First-principles data

Calculations on TaLa$_2$NaO$_6$ in P2$_1$/c (sheared by +0.75% between the [010] and [100] axes) with PBEsol yield a calculated energy gap of 4.0 eV. Calculations on Ni$_6$TiHf in Cmmm with LDA yield a mean atomic volume of 12 Å3/atom. Calculations on Mg2Zn3CdSe4Te2 in P1 with PBEsol (remark: without LO-TO splitting) yield a highest Γ-point phonon frequency of 287 cm⁻¹. Calculations on Cs$_2$TeBr$_4$I$_2$ in I4/mmm with PBEsol yield an electron band mass of 0.32 m₀.